With HSE03, we obtain for Pd$_{17}$TaTi$_9$ (I4mm, no. 107) a density of states within about 0.4 eV of the Fermi energy of 0.544 states/eV per atom.
With vdW-DF2, we obtain for a neutral missing zirconium atom (site 3 of 4) in C$_2$N$_3$VZr$_4$ (Imm2, no. 44) (30 atoms per supercell) a density of states within about 0.4 eV of the Fermi energy of 0.335 states/eV per atom.
Calculations on Ba$_2$GaIrN (P4/mmm, no. 123) with r²SCAN+D3(BJ) yield a density of states within about 0.4 eV of the Fermi energy of 0.571 states/eV per atom.
With hybrid DFT (HSE06), we obtain for the (010) surface of SrPt2As2 (P21/c) (6.7 Å film) a density of states within about 0.4 eV of the Fermi energy of 0.410 states/eV per atom.
With DFT (LDA), we obtain for Mg$_3$Zr (P4/mmm, no. 123) a density of states within about 0.4 eV of the Fermi energy of 0.631 states/eV per atom.
Calculations on a neutral missing tungsten atom in O$_4$TaW (Cm, no. 8) (36 atoms per supercell) with rVV10 yield a density of states within about 0.4 eV of the Fermi energy of 0.296 states/eV per atom.
Calculations on a sodium dopant on a vanadium site in tetragonal spinel O$_4$V$_2$Zn (1 out of 8) with hybrid DFT (HSE06) (remark: not the ground state) yield a density of states within about 0.4 eV of the Fermi energy of 0.002 states/eV per atom, a total magnetization of the cell of 12 μB and a maximum spin magnetic moment on a single atom of 1.631 μB.
Calculations on PPd$_5$Pt (P4/mmm, no. 123) with DFT-PBEsol yield a density of states within about 0.4 eV of the Fermi energy of 0.742 states/eV per atom.